Relaxed structures from a DFT study of interstitial C near the interface of SiO2 on 4H-SiC(1-100)

They can include metastable forms and reference structures, such as a clean host or a free molecule. Learned potentials proposed many of the starting structures, and made any amorphous part.

A periodic cell (C161H8O138Si224, charge +1, net moment 1 μB), relaxed in HSE06:
531
Lattice="12.3112 10.0772 0 -12.3112 10.0772 0 -0.1149 0.7693 25.09" pbc="T T T"
C 4.611 7.192 0.144
Si -4.676 5.138 0.207
Si 4.531 5.278 0.177
C 7.774 7.074 0.194
C -7.703 7.191 0.196
C 1.477 7.182 0.215
H -9.274 10.028 0.198
H 3.036 10.035 0.176
Si -4.678 15.244 0.199
Si 4.519 15.357 0.203
Si 1.481 5.291 0.314
C -4.659 7.101 0.335
Si 1.479 15.371 0.331
C 1.489 17.262 0.261
Si -1.565 5.133 0.381
C -1.594 7.023 0.366
Si -1.56 15.225 0.374
C -1.564 17.117 0.386
Si 6.169 7.771 1.05
Si 3.024 2.788 1.129
Si 3.056 7.763 1.116
Si 3.026 12.863 1.129
C -3.156 14.621 1.149
C -6.234 14.653 1.057
C 6.082 14.661 1.056
Si -0.015 2.646 1.173
Si -3.129 2.69 1.247
C -0.011 4.536 1.182
C -3.164 4.551 1.15
C 3.033 4.681 1.187
Si -9.268 7.764 1.159
Si -6.233 7.778 1.207
Si -3.079 7.779 1.232
Si -0.03 7.759 1.179
Si 9.216 7.759 1.209
C -9.27 9.631 1.222
C -6.156 9.649 1.214
C -0.081 9.635 1.202
C 3.043 9.631 1.197
C -3.12 9.654 1.211
C 6.169 9.656 1.166
C 9.194 9.657 1.195
Si -0.017 12.727 1.171
Si -6.214 12.769 1.157
Si 6.096 12.76 1.151
C -0.008 14.612 1.191
C 3.034 14.756 1.204
Si -0.032 17.839 1.206
C -0.077 19.718 1.213
Si -3.126 12.781 1.25
C 1.529 2.09 2.042
Si 1.502 10.27 2.048
Si 4.593 10.278 2.026
C -7.764 12.184 2.016
C 1.529 12.163 2.035
C 4.55 12.181 2.01
C -1.57 2.086 2.084
Si -10.816 10.274 2.062
Si -7.734 10.29 2.06
Si -4.651 10.274 2.127
Si -1.579 10.268 2.121
Si 7.664 10.265 2.101
Si 10.722 10.264 2.112
C -4.678 12.164 2.084
C -1.568 12.158 2.085
C 7.631 12.165 2.08
Si -6.209 5.215 2.907
Si -3.136 5.213 2.942
Si 6.109 5.219 2.88
C -6.2 7.113 2.944
C -0.034 7.103 2.937
C 3.049 7.141 2.908
C 6.148 7.118 2.85
Si -3.132 15.293 2.93
C 3.046 17.216 2.943
Si -0.029 5.202 2.958
Si 3.043 5.254 2.951
C -3.12 7.112 2.957
Si -0.029 15.279 2.963
Si 3.039 15.328 2.968
C -3.105 17.188 2.957
C -0.028 17.179 2.96
Si -1.572 2.705 3.847
Si 1.511 2.71 3.825
C -4.671 4.596 3.815
C -1.587 4.595 3.822
C 1.509 4.6 3.844
C 4.582 4.605 3.807
Si -4.659 7.742 3.849
Si -1.564 7.736 3.848
Si 1.511 7.748 3.823
Si 7.66 7.736 3.816
Si -7.737 7.756 3.84
Si 4.601 7.753 3.779
C -10.816 9.638 3.837
C -7.726 9.644 3.832
C 1.497 9.635 3.823
C 4.593 9.642 3.805
Si -7.745 12.793 3.809
Si -4.662 12.788 3.844
Si -1.571 12.784 3.847
Si 1.511 12.783 3.822
Si 4.566 12.783 3.807
Si 7.648 12.781 3.842
C -4.67 14.674 3.808
C -1.585 14.669 3.825
C 4.579 14.673 3.817
Si -1.568 17.811 3.848
Si 1.504 17.826 3.844
C -4.647 9.626 3.871
C -1.576 9.622 3.867
C 7.665 9.625 3.853
C 10.733 9.623 3.864
C 1.508 14.672 3.853
Si -0.036 0.187 4.733
C -0.033 2.085 4.714
Si -9.274 10.267 4.719
Si -6.195 10.269 4.729
Si -0.029 10.263 4.732
Si 3.046 10.26 4.702
Si 6.121 10.263 4.712
Si 9.2 10.259 4.742
C -9.272 12.162 4.706
C -6.204 12.161 4.696
C -3.113 12.158 4.723
C -0.031 12.159 4.714
C 3.04 12.156 4.702
C 6.108 12.158 4.695
C 9.197 12.158 4.722
Si -3.108 10.263 4.751
Si -4.656 5.226 5.603
Si -1.577 5.226 5.605
Si 1.503 5.229 5.62
Si 4.585 5.23 5.585
C -7.728 7.123 5.607
C -4.646 7.118 5.609
C -1.57 7.116 5.612
C 1.507 7.122 5.603
C 4.593 7.126 5.567
C 7.663 7.12 5.59
Si -4.657 15.306 5.591
Si -1.578 15.304 5.604
Si 1.501 15.304 5.628
Si 4.581 15.303 5.599
C -1.57 17.194 5.616
C 1.506 17.198 5.621
Si -0.04 2.709 6.488
Si 3.037 2.709 6.477
C -3.11 4.595 6.486
C -0.046 4.598 6.498
C 3.049 4.599 6.494
Si -6.185 7.746 6.492
Si -3.105 7.745 6.503
Si -0.033 7.744 6.505
Si 3.055 7.743 6.481
Si 6.128 7.746 6.472
C -9.272 9.633 6.491
C -6.184 9.633 6.492
C -3.1 9.632 6.513
C -0.033 9.631 6.5
C 3.043 9.631 6.478
C 6.127 9.633 6.48
C 9.208 9.633 6.507
Si -6.192 12.784 6.465
Si -3.106 12.785 6.498
Si -0.039 12.785 6.488
Si 3.037 12.781 6.475
Si 6.119 12.78 6.464
Si 9.205 12.783 6.497
C -6.196 14.671 6.464
C -3.111 14.674 6.483
C -0.048 14.674 6.502
C 3.047 14.671 6.501
C 6.115 14.669 6.47
Si -3.109 17.822 6.494
Si -0.038 17.821 6.512
Si 3.046 17.821 6.505
C -0.036 19.709 6.503
C -7.728 12.156 7.326
C 4.583 12.155 7.325
C -1.566 2.089 7.396
C 1.491 2.082 7.357
Si -10.812 10.265 7.383
Si -7.729 10.262 7.363
Si -4.643 10.266 7.379
Si -1.561 10.268 7.402
Si 1.504 10.262 7.378
Si 4.585 10.26 7.355
Si 7.667 10.264 7.373
Si 10.746 10.267 7.4
C -4.652 12.158 7.352
C -1.564 12.166 7.396
C 1.492 12.156 7.357
C 7.659 12.158 7.352
C 6.14 7.118 8.239
Si -6.193 15.303 8.233
Si 6.118 15.302 8.24
Si -3.104 5.229 8.267
Si -0.053 5.227 8.283
Si 3.05 5.224 8.282
C -6.17 7.116 8.253
C -3.101 7.121 8.273
C -0.041 7.119 8.286
C 3.058 7.118 8.265
Si -3.106 15.307 8.263
Si -0.055 15.304 8.285
Si 3.049 15.3 8.288
C -3.105 17.199 8.267
C -0.043 17.196 8.292
C 3.055 17.194 8.282
Si 1.482 2.699 9.126
C -4.657 4.595 9.095
C 1.486 4.589 9.146
Si -7.693 7.732 9.149
Si 4.619 7.732 9.139
Si 7.671 7.749 9.149
C -7.718 9.616 9.124
C -4.631 9.634 9.146
C 4.593 9.616 9.117
C 7.678 9.634 9.141
Si -7.722 12.783 9.078
Si -4.651 12.786 9.12
Si 1.483 12.775 9.126
Si 4.589 12.782 9.078
Si 7.66 12.785 9.12
C -4.659 14.673 9.091
C 1.484 14.665 9.148
Si -1.562 2.714 9.186
C -1.586 4.606 9.21
C 4.605 4.595 9.162
Si -4.637 7.749 9.156
Si -1.581 7.749 9.187
Si 1.511 7.744 9.151
C -10.815 9.631 9.158
C -1.555 9.638 9.178
C 1.498 9.63 9.154
C 10.753 9.639 9.176
Si -1.562 12.792 9.186
C -1.588 14.683 9.209
C 4.605 14.671 9.167
Si -1.586 17.827 9.185
Si 1.507 17.821 9.159
C -9.263 12.123 9.904
C -6.204 12.147 9.95
C 3.048 12.123 9.905
Si -9.255 10.227 10.008
Si 3.058 10.227 10.005
Si -6.184 10.265 9.992
Si -3.095 10.275 10.047
Si 6.126 10.264 9.988
Si 9.213 10.275 10.045
C 6.106 12.147 9.95
C -3.118 12.157 10.014
C 9.193 12.157 10.015
C -0.018 2.099 10.105
Si -0.024 10.271 10.087
C -0.017 12.175 10.106
Si -0.027 20.35 10.086
Si -4.664 5.234 10.841
Si -4.664 15.312 10.836
Si 1.479 5.235 10.913
C -7.646 7.113 10.931
C -4.63 7.134 10.936
C 1.516 7.126 10.926
C 4.665 7.113 10.922
C 7.678 7.134 10.929
Si 1.479 15.313 10.915
C 1.516 17.204 10.931
Si 4.647 5.22 10.973
Si -1.596 5.257 11.018
C -1.601 7.151 10.991
Si -1.597 15.336 11.015
Si 4.647 15.297 10.978
C -1.603 17.229 10.989
Si -9.278 12.776 11.6
Si 3.033 12.776 11.601
C 3.032 4.586 11.731
Si -6.244 12.753 11.7
Si 6.067 12.752 11.702
C 3.031 14.664 11.734
C -3.192 4.564 11.777
Si 3.109 7.695 11.765
Si -6.135 7.806 11.83
Si -0.031 7.762 11.807
Si 6.174 7.805 11.824
C -9.237 9.568 11.788
C 3.074 9.568 11.785
C -6.172 9.678 11.755
C -3.088 9.698 11.836
C 6.137 9.678 11.752
C 9.22 9.697 11.833
Si -3.103 12.763 11.784
Si 9.208 12.762 11.787
C -6.104 14.626 11.843
C -3.192 14.642 11.772
C 6.207 14.625 11.847
Si -0.032 17.844 11.802
Si 3.108 17.773 11.771
Si -0.014 2.752 11.921
C -0.047 4.648 11.923
Si -3.137 7.821 11.87
C -0.017 9.626 11.885
Si -0.014 12.832 11.921
C -0.048 14.729 11.922
Si -3.14 17.898 11.867
C -0.019 19.706 11.881
C 1.615 2.051 12.647
Si -7.72 10.281 12.641
Si 4.591 10.28 12.639
C 1.614 12.13 12.647
C -7.797 12.169 12.572
C -4.708 12.199 12.623
C 4.513 12.169 12.575
C 7.602 12.198 12.626
C -1.578 2.088 12.708
Si -10.74 10.223 12.686
Si 1.573 10.224 12.686
Si -4.662 10.333 12.664
Si 7.647 10.332 12.664
C -1.577 12.168 12.706
Si -1.547 10.297 12.791
Si 10.762 10.293 12.79
O -3.617 4.942 13.129
O -3.615 15.018 13.124
O 3.281 6.921 13.215
O 3.279 16.999 13.222
O -0.076 7.099 13.305
O -0.069 17.188 13.301
Si 2.987 5.333 13.435
Si 2.986 15.409 13.438
O -5.923 7.507 13.457
O 6.384 7.505 13.451
O -3.337 7.569 13.501
Si -5.154 14.521 13.501
Si 7.155 14.522 13.506
O -3.342 17.643 13.495
Si 0.082 5.505 13.609
Si 0.082 15.595 13.604
H -1.647 2.479 13.732
H -1.647 12.559 13.73
O 2.126 2.528 13.925
O 2.124 12.605 13.926
O -4.997 12.911 13.86
O 7.313 12.911 13.863
H -7.68 9.832 14.046
H 4.632 9.83 14.044
Si -8.544 12.857 14.105
Si 3.765 12.855 14.108
O 1.564 5.247 14.18
O -10.569 9.716 14.215
O -4.7 9.729 14.179
O 1.745 9.728 14.219
O 7.607 9.724 14.177
O 1.561 15.324 14.179
O 4.003 4.404 14.305
Si -4.651 8.103 14.326
Si 7.656 8.098 14.324
O 4.001 14.478 14.309
O 10.829 9.837 14.365
O -1.478 9.85 14.371
O -5.67 5.121 14.843
O -0.916 5.087 14.806
O -5.662 15.196 14.838
O -0.924 15.206 14.8
O -8.095 12.16 15.463
O 4.21 12.155 15.467
O 2.81 7.741 15.728
Si 1.783 9.003 15.659
O 2.803 17.815 15.748
Si 1.779 19.079 15.66
O -4.642 7.828 15.921
O 7.664 7.818 15.917
Si -1.105 9.419 15.891
Si -1.115 19.486 15.889
O 0.256 8.536 15.951
O 0.253 18.612 15.956
Si -0.941 14.757 16.349
O -1.27 3.082 16.441
Si -0.955 4.667 16.366
O 5.108 6.412 16.433
O -1.217 13.161 16.364
Si -6.179 15.236 16.362
Si 6.12 15.233 16.366
O -7.224 6.403 16.456
O -2.328 8.664 16.597
O -2.337 18.728 16.591
O -10.001 10.095 16.744
Si -8.305 7.527 16.825
Si 4.018 7.526 16.799
O 2.306 10.085 16.76
O -0.789 10.686 16.831
O 11.502 10.682 16.817
Si -8.089 12.914 16.894
Si 4.225 12.906 16.899
O -6.809 13.867 16.943
O 5.513 13.852 16.943
O 2.97 3.84 17.072
O 0.468 4.909 17.137
O -2.164 5.423 17.105
O -7.659 9.023 17.071
O 4.655 9.024 17.055
O 2.987 13.928 17.076
O 0.481 15 17.124
O -2.152 15.476 17.116
O -4.87 5.269 17.238
Si -3.777 8.339 17.227
Si 8.527 8.328 17.228
O -4.854 15.321 17.233
Si -0.577 12.132 17.429
Si -0.601 2.027 17.466
O 0.952 2.404 17.699
Si 3.629 10.139 17.705
Si -8.684 10.153 17.698
O 0.971 12.501 17.707
Si 1.554 3.902 17.821
Si 1.569 14.005 17.821
O -8.093 11.647 17.905
O 4.209 11.64 17.912
Si -3.503 5.518 18.001
O -4.484 9.62 17.982
O 7.811 9.607 17.975
Si -3.494 15.582 18.007
O 3.303 7.102 18.196
O 3.291 17.197 18.227
O -3.612 7.128 18.33
O -3.614 17.192 18.324
O -1.255 2.168 18.931
O -1.268 12.338 18.87
O -3.447 4.367 19.16
O -9.064 9.616 19.18
O 3.273 9.575 19.185
O -3.43 14.429 19.164
O 1.849 4.296 19.358
O 1.867 14.429 19.35
Si 3.481 8 19.53
Si -4.199 10.186 19.503
Si 8.064 10.185 19.499
Si -8.915 8.043 19.552
O -2.609 9.798 19.58
O 9.64 9.801 19.628
O -4.356 11.832 19.808
O 7.908 11.844 19.761
O 4.987 7.758 20.032
O -0.233 8.269 20.036
O -7.418 7.803 20.115
Si -3.707 13.311 20.33
Si 8.557 13.299 20.295
O -0.533 18.297 20.337
Si -1.018 2.195 20.53
O -5.179 9.285 20.504
O 7.097 9.312 20.511
Si -1.332 9.395 20.483
Si -0.964 12.306 20.459
O 2.17 17.738 20.505
O 2.344 7.552 20.562
Si -1.586 19.477 20.75
Si 1.239 4.36 20.847
Si 1.263 14.468 20.845
O -0.593 10.778 20.864
O 0.185 3.148 21.017
O 0.478 5.798 20.982
Si 0.801 7.388 20.969
O 0.233 13.237 20.984
O 0.461 15.869 21.022
O -2.407 2.804 21.09
Si -6.146 8.065 21.059
Si 6.184 8.059 21.063
O 11.557 10.762 21.061
O -2.347 12.849 21.09
Si 0.68 17.472 21.063
O -5.33 6.663 21.249
O 6.992 6.668 21.281
O 7.748 14.2 21.431
O -4.467 14.235 21.468
O -2.08 8.738 21.729
O 2.444 4.154 21.944
O 9.744 8.954 21.947
O 2.469 14.264 21.943
Si -4.471 5.59 22.112
O -2.947 6.254 22.196
Si -4.461 15.704 22.189
O -3.028 16.489 22.386
O 0.637 7.955 22.474
O -6.824 8.315 22.518
O 5.457 8.338 22.476
O 0.652 17.991 22.581
Si -2.586 7.71 22.771
O -4.147 8.355 23.128
O 2.935 8.998 23.133
Si -2.901 17.965 23.079
O -9.359 8.967 23.162
Si 2.742 4.51 23.493
Si 2.75 14.605 23.498
Si 1.4 8.8 23.615
Si -7.821 8.915 23.636
Si 4.481 8.929 23.597
O -4.886 5.556 23.7
O -11.535 10.309 23.714
O 0.741 10.301 23.684
O 4.992 10.485 23.734
O -4.968 15.526 23.732
Si 1.414 18.876 23.671
O 4.091 5.417 23.762
O -7.318 10.473 23.753
O 4.099 15.517 23.777
O 1.454 5.423 23.906
O 8.024 8.234 23.91
O -4.656 10.932 23.928
O -1.832 10.922 23.91
O 7.656 10.984 23.877
O 10.497 10.954 23.915
O 1.464 15.509 23.921
H -1.647 5.497 24.054
O -1.708 8.076 24.052
H -1.619 15.574 24.056
O -1.642 18.201 24.076
C -4.832 8.409 24.152
Si -0.327 1.038 24.586
O 2.854 3.268 24.573
Si -0.336 11.114 24.578
Si -6.147 11.176 24.606
Si 6.179 11.195 24.564
Si -3.229 11.297 24.644
Si 9.074 11.289 24.621
O 2.863 13.357 24.571
O -0.095 2.656 24.786
O -0.111 12.728 24.781
O -6.342 12.78 24.776
O 5.965 12.806 24.758
O -3.234 12.907 24.836
O 9.079 12.913 24.832
